Sc4HfTiO10 (Cm), neutral Ti-on-Sc antisite (site 2 of 4), 48-atom cell by DD-RSH-CAM => theoretical E_gap (HOMO-LUMO) 3.528 eV, net spin magnetization integrated over the cell 1 Bohr magnetons, largest local spin magnetic moment μ_spin 0.736 Bohr magnetons
Zr₂Se₃Te (Cc), 2D sheet, 2-layer by rVV10 => ionization energy 5.32 eV
PdNiGe (P4/nmm), Mg substituting for Pd, 1 in 8 by PBEsol => substitution energy 1.19 eV
tantalum tungsten molybdenum selenide TaWMo₂Se₈ (Cm), neutral Mo antisite on the Se site (MoSe) (site 8 of 8), calculated in a cell of 24 atoms by r2SCAN+rVV10 => average outward movement of the atoms coordinating the defect site -0.074 Å, largest displacement magnitude among host-lattice atoms 0.111 Å
Sr2CuO3 (Immm) by BEEF-vdW => D(E) averaged from about 0.4 eV below to about 0.4 eV above E_F 0.132 states/eV per atom
TaRhAl₂ intermetallic (P4/mmm) by r2SCAN => D(E) averaged from about 0.2 eV below to about 0.2 eV above E_F 0.294 states/eV per atom
barium copper chromium arsenide BaCuCrAs₂ (I4̄m2), (100) face, 4.1 Å slab by WC => D(E) averaged from about 0.2 eV below to about 0.2 eV above E_F 0.304 states/eV per atom, spin polarization near E_F 100 %, largest local spin magnetic moment μ_spin 3.438 Bohr magnetons
NiCu₂Al intermetallic (P4/mmm) by PBEsol => compression modulus 170 GPa
indium gallium telluride In₂GaTe₃ (I4/mmm) by MACE-MPA-0 (machine-learned potential) => isotropic shear modulus μ (Hill approximation) 17.48 GPa, Hill-averaged Young's modulus 45.70 GPa, elastic modulus C11 61.82 GPa, elastic modulus C12 34.54 GPa, elastic modulus C13 22.74 GPa, elastic modulus C33 72.53 GPa
Sc₄ZrAg₅ intermetallic (P4/mmm) by r2SCAN => D(E) averaged from about 0.2 eV below to about 0.2 eV above E_F 0.890 states/eV per atom
zinc bismuth manganese oxide ZnBi₂MnO₆ (R3), Al-for-Zn substitution (AlZn), substitution level 1/4 by r2SCAN+rVV10 => theoretical largest energy gap near the Fermi level 0.706 eV, theoretical E_gap (HOMO-LUMO) 0.706 eV
CoNi₃Cu₂ intermetallic (P4mm), (110) face, 7.0 Å slab by PBEsol => D(E) averaged from about 0.2 eV below to about 0.2 eV above E_F 1.311 states/eV per atom, largest local spin magnetic moment μ_spin 1.887 Bohr magnetons
CrCoPt₂ intermetallic (P4/mmm), neutral Co vacancy (VCo), relative to the pure elements, supercell of 32 atoms by r2SCAN (remark: doubtful: the cell may not be fully relaxed) => defect formation energy 0.72 eV
MgCdZn2Se4 (Cm) by PBEsol => CBM effective mass 0.10 m_e
tetragonal SrHfO₃, Rh-for-Sr substitution (RhSr), substitution level 1/6 by SOGGA => net spin magnetization integrated over the cell 3.002 Bohr magnetons, largest local spin magnetic moment μ_spin 2.228 Bohr magnetons
Sr₃Al₂Sn₂ intermetallic (Immm), (100) face, 4.5 Å slab by rev-vdW-DF2 (remark: doubtful: it includes the strain energy of another functional's geometry) => surface energy per unit area 0.81 J m⁻²
Sc₂Bi₃SbTe₉ (P1), neutral Te vacancy (VTe) (site 4 of 9), calculated in a cell of 30 atoms by r2SCAN+D3(BJ) => average outward movement of the atoms coordinating the defect site -0.171 Å, largest displacement magnitude among host-lattice atoms 0.527 Å
indium gallium aluminum nitride In₅Ga₂AlN₈ (P3m1), Zn-for-In substitution (ZnIn) (site 1 of 5), substitution level 1/20 by r2SCAN => theoretical largest energy gap near the Fermi level 0.579 eV, theoretical E_gap (HOMO-LUMO) 0.000 eV
zirconium selenide Zr₃Se₄, thin film exposing the (001) face, ca. 12 Å thick, outermost selenium exchanged for tellurium by PBEsol => electron work function 4.62 eV
LiLuTe2 (P-3m1), (11-20) surface, 6.3 Å film by r2SCAN => CBM depth below vacuum 3.68 eV
K₄Si₂AsP₃ (Cm) by r2SCAN => v_t (polycrystal) 2.439 km s⁻¹, Debye temperature (elastic) 267.1 K
MnCo₂Ga₃ intermetallic (P4/mmm) by PBEsol (remark: without LO-TO splitting) => highest-frequency Γ mode without LO–TO splitting 263 cm⁻¹
chalcopyrite ZnGeSb2 (I-42d) by r2SCAN => compression modulus 54 GPa
indium gallium phosphide In₇GaP₈ (Fmm2), Cd-for-In substitution (CdIn) (site 1 of 3), substitution level 1/14 by PBEsol => theoretical largest energy gap near the Fermi level 0.676 eV, theoretical E_gap (HOMO-LUMO) 0.000 eV
La₄Fe₂AlGaC₂ (I4/mmm) by HSE06 (remark: doubtful) => V/N 22.6 Å³/atom
titanium gallium aluminum nitride Ti₄GaAlN₂ (P6̄m2), (112̄0) face, 4.5 Å slab by PET-OMAD-S (machine-learned potential) => surface energy per unit area 2.34 J m⁻²
BaPd3Ge (Imma), As substituting for Ge, 1 in 6 by PBEsol => D(E) averaged from about 0.4 eV below to about 0.4 eV above E_F 0.411 states/eV per atom
Ge₅S₂Se₂Te (Cm) by PBEsol (remark: without LO-TO splitting) => highest-frequency Γ mode without LO–TO splitting 230 cm⁻¹
NaCaLaF6 (P3), Hf substituting for La, 1 in 6 by r2SCAN (remark: doubtful) => net spin magnetization integrated over the cell 1 Bohr magnetons
BaPd₂Al₃ intermetallic (P6/mmm), Cu-for-Pd substitution (CuPd), substitution level 1/12 by r2SCAN+rVV10 => D(E) averaged from about 0.4 eV below to about 0.4 eV above E_F 0.571 states/eV per atom
B11 TiAu (P4/nmm), Ge substituting for Ti, 1 in 16 by PBEsol => D(E) averaged from about 0.4 eV below to about 0.4 eV above E_F 0.588 states/eV per atom
Ca₄RhPd₃ intermetallic (P4/mmm), neutral Pd vacancy (VPd) (site 1 of 3), relative to the pure elements, supercell of 32 atoms by OFR2 (remark: doubtful: it includes the strain energy of another functional's geometry) => defect formation energy 0.78 eV